We ran DFT (r2SCAN) on CuNb<sub>4</sub>Ge<sub>3</sub> [#140] and found that its bulk modulus B<sub>0</sub> is 181 GPa.
We ran hybrid DFT (HSE06) on Al<sub>3</sub>Ga<sub>3</sub>Au<sub>4</sub>Ag<sub>2</sub>O<sub>12</sub> [#12] and found that its computed E<sub>g</sub> is 1.84 eV.
We ran hybrid DFT (HSE06) on Cd23PtSe24 [P-1] and found that its formation energy is -0.60 eV per atom.
When a (110)-oriented Cu<sub>8</sub>Pt surface [#139] (slab: large) is calculated with DFT (r2SCAN), the r2SCAN-calculated hydrogen adsorption energy ΔE_H is -0.34 eV, the r2SCAN-calculated sulfur adsorption energy ΔE_S is -1.99 eV and the r2SCAN adsorption energy of H relative to that of S is 1.65 eV.